First-principles data

clean Ru(0001) surface, surface Ru atom (bonded to 9 Ru, and to N of the adsorbate; 0.1 Å above the adsorbate-free surface's top heavy atom) beside intact adsorbed HNMe2, surface concentration Γ = 0.99 nm⁻²
functional: r²SCAN ΔSCF on r²SCAN+rVV10 geometries
remark: its lab check passed, but had no case like this
BE(Ru 3d5/2) relative to the Fermi edge with single-line experimental calibration: 279.83 eV
ΔBE(Ru 3d5/2) vs. the substrate peak: -0.16 eV
initial-state contribution to the Ru 3d5/2 core-level shift relative to the substrate peak: -0.14 eV
final-state relaxation term in BE(Ru 3d5/2) − BE(substrate Ru 3d5/2): -0.02 eV

beta-Si3N4 in P63/m, As on N's site, charge -3, spin 1/2, on the N site with 3 Si at a mean 1.74 Å, about C1 symmetry, nucleus: As with 2 Si at 2.28 to 2.33 Å, part of the defect and with the most spin
functional: r²SCAN on HSE06 geometries
remark: this charge is never the stable one
arsenic-75 quadrupolar coupling constant CQ: -86.9 MHz
integrated spin magnetization in the atom's Voronoi volume: 0.236 electrons

proton dissociation step [Fe(H3SiO4)(H2O)5]^2+ <=> [Fe(H3SiO4)(OH)(H2O)4]^+ + H^+ in water, ligand, in any protonation state: silicate
functional: ωB97M-V/SMD//B3LYP-D4 with no outer waters and a literature proton hydration energy
remark: this method missed its lab check; the method's mean absolute error on like measurements is 4.1 log units
acidity constant pK_a at 25 °C: -2.2
standard Gibbs energy of reaction (ΔrG°) at 25 °C: -12.4 kJ/mol

gas-phase dissociative ionization e⁻ + GaBr3(OMe2) → GaBr3 + Me2O⁺ + 2 e⁻
functional: PBE0-D3(BJ)//ωB97X-D3(BJ)
remark: not checked against measurements
minimum energy thermochemically required for the reaction at 0 K: 10.50 eV

InGaZnO4 in P2/m, P_{O} defect, cation-ordered structure, O site coordinated by 3 In + 1 Zn (mean distance 2.12 Å), total magnetic moment 1 μB for q = +6 and 0 μB for q = +5
functional: HSE06
remark: it has rearranged away from the named sites; one charge is never the lowest (negative U); an unsure charge correction; such energies were too low in their lab check
vertical optical emission energy, conduction band to defect, charge +6 before capture: 1.68 eV
vertical photoionization energy for hole emission from charge state +6: 1.34 eV

wurtzite GaN in P63mc, Co_{i} defect, M_tot = 3 μ_B at q = +2, M_tot = 2 μ_B at q = +1
functional: DD-r²SCAN + one-dimensional multiphonon theory with HSE06 coupling
remark: other routes probably dominate; depends on where the coupling is taken; such values missed their lab check badly, and real capture can be far faster
direct nonradiative multiphonon hole capture cross section at room temperature, initial charge state +1: 1e-22 cm²

bare Si(100), with buckled dimers (p(2×2)), I atom (bonded to Hf, and to Si of the surface; one of 2 alike) of intact adsorbed HfI4, coverage 0.85 per nm²
functional: r²SCAN+rVV10
d_I-Hf: 3.07 angstrom
interatomic distance of the I-Si bond (adsorbate to substrate): 2.57 angstrom
height above the topmost non-hydrogen atom of the adsorbate-free surface: 2.0 angstrom

cubic AlP, Ni_{i} defect
functional: HSE06
nearest-neighbour distance dNN of Ni (neighbour: P), charge +1: 2.34 angstrom

the Σ51 (551)[1-10] symmetric tilt grain boundary in rock-salt TaC
functional: r2SCAN
remark: not checked against measurements
interfacial energy of the grain boundary: 1.937 J/m²
interface excess volume per area: 0.23 angstrom

dissociation of adsorbed SiI4 into adsorbed SiI3 and an adsorbed I atom on Ni-terminated δ-Ni2Si(100) (axes b < a < c)
functional: r²SCAN+rVV10//rev-vdW-DF2
remark: not checked against measurements
surface reaction energy ΔE, each adsorbate in its own cell: -2.34 eV

methylated amorphous SiO2 with 2.8 Si-CH3/nm² and 1.4 OH/nm² (model of SiOCH), TaCl5 adsorbed on a full inhibitor layer of (dimethylamino)trimethylsilane (bound by SiMe3(NMe2) + H* → SiC3H9* + C2H7N; 0.7 per nm²), 1.45 nm² of surface per supercell
functional: r²SCAN+rVV10
remark: one patch of a glass that a learned potential made; the slab may have a lower form
minimum Cl(molecule)–H(surface) distance: 2.76 angstrom
height of the precursor's Ta relative to the undisturbed layer's topmost non-H atom: -0.5 angstrom
net QTAIM (Bader) charge of the adsorbed species: 0.01 e

the reaction Hhfac* → hfac* + H* on Cu(111), Hhfac: hexafluoroacetylacetone (enol), hfac: hexafluoroacetylacetonate
functional: optB88-vdW//rev-vdW-DF2
remark: not checked against measurements
surface reaction energy ΔE, each adsorbate in its own cell: -0.10 eV